We ran HSE06+D3 on trigonal AlSF in P3m1 and found that its directionally averaged hole effective mass (harmonic mean) is 1.961 mₑ.

We ran SevenNet-0 (machine-learned potential) on monoclinic Pd3AuZn in C2/c (remark: without LO-TO splitting) and found that its highest optical phonon frequency at Γ is 172 cm-1.

We ran DFT (PBEsol) on Re substituting for Ta (3-fold site) in Ba5Ta4O15 in P-3m1 (1 in 4) and found that its total magnetic moment per cell is 1.918 μB.

We ran DFT (r2SCAN) on a (010)-oriented orthorhombic RhNi3Si2 surface in Pmc2_1 (d_slab = 20.7 Å) and found that its workfunction is 4.64 eV.

We ran SevenNet-0 (machine-learned potential) on Ag4CuIn3 in P3m1 (remark: without LO-TO splitting) and found that its highest optical phonon frequency at Γ is 179 cm-1.

When Cr2AlC MAX phase in P63/mmc is calculated with r²SCAN+rVV10, the N(E) within ~0.4 eV of EF is 0.772 states/eV per atom.

When rhombohedral PdRhSe3 in R-3 is calculated with DFT (r2SCAN), the N(E) within ~0.2 eV of EF is 0.569 states/eV per atom.

When cubic Nb6MnAl in Pm-3 is calculated with DFT (PBEsol), the N(E) within ~0.4 eV of EF is 0.768 states/eV per atom.

We ran DFT (r2SCAN) on a Hf_Ir^{×} center in hexagonal HfIr3B4 in P6_3/m (32-atom simulation cell, with respect to the elemental phases) and found that its E_f is 0.39 eV.

We ran DFT (r2SCAN) on a (101)-oriented tetragonal BaIr2B2 surface in I4/mmm (d_slab = 3.7 Å) and found that its N(E) within ~0.2 eV of EF is 0.474 states/eV per atom.

When a (110)-oriented monoclinic Ti7Mn2 surface in C2/m (d_slab = 11.5 Å) is calculated with DFT (PBEsol), the N(E) within ~0.2 eV of EF is 1.140 states/eV per atom.

We ran DFT (PBEsol) on a (110)-oriented tetragonal Ru2Rh2NiAl5 surface in P4mm (d_slab = 8.4 Å) and found that its surface energy σ is 2.30 J/m2.